Co$_{2}$NiAl (space group P4/mmm, tetragonal) by HSE06 => lowest q = 0 optical phonon frequency ν$_{opt}$ (minus sign if imaginary) 174.9 1/cm
RbNaAuBi (space group Ama2, orthorhombic) by HSE06 (remark: doubtful) => effective mass of electrons 0.33 m_0
YScAs$_{2}$O$_{8}$ (space group I$\bar{4}$m2, tetragonal) by PBEsol => elastic stiffness constant C$_{33}$ 335.5 GPa, elastic stiffness constant C$_{44}$ 69.79 GPa, ν (Hill average) 0.307, longitudinal acoustic velocity (polycrystalline average) 6.988 km/s, aggregate shear-wave velocity V$_{S}$ 3.686 km/s, Debye temperature from elastic constants 531.7 K
Li$_{2}$BrClF$_{8}$ (space group P$\bar{4}$, tetragonal) by PET-MAD-S 1.6 (machine-learned potential) (remark: doubtful: it relaxed to a cell whose proportions differ from the given one's by over 8%) => ΔH$_{f}$ -1.6 eV atom⁻¹
PdInSb (space group P3m1, trigonal) by r2SCAN => cell volume per atom 22 Å³/atom
Sr$_{2}$PtRh$_{3}$ (space group R$\bar{3}$m, rhombohedral) by rev-vdW-DF2 => cell volume per atom 19 Å³/atom
TiRuPdGa (space group I$\bar{4}$m2, tetragonal) by r2SCAN => crystal density 9.428 g/cm3, average distance from each atom to its closest neighbor 2.663 Å, a-axis length 4.118 Å, c 6.752 Å, avg. NN distance at the Ti site (12 neighbors) 2.746 Å
BaCdB$_{2}$O$_{5}$ (space group C2, monoclinic) by SCAN+rVV10 => m$_{h}$* (harmonic average over directions) 2.455 m_0
Zr$_{8}$CN (space group Fm$\bar{3}$m, cubic) by SevenNet-l3i5 (machine-learned potential) => longitudinal acoustic velocity (polycrystalline average) 5.173 km/s, aggregate shear-wave velocity V$_{S}$ 2.437 km/s, Debye temperature from elastic constants 301.7 K
ordered Mg$_{0.5}$Zn$_{0.5}$O (space group I4$_{1}$/amd, tetragonal), at 2.5 GPa by PET-OMAD-S (machine-learned potential) => cell volume per atom 9 Å³/atom
ordered Hf$_{2.5}$Zr$_{0.5}$GaN (space group Amm2, orthorhombic) by r2SCAN => ΔH$_{f}$ -1.1 eV atom⁻¹
CuInSiTe$_{3}$Se (space group P1, triclinic) by LDA => cell volume per atom 28 Å³/atom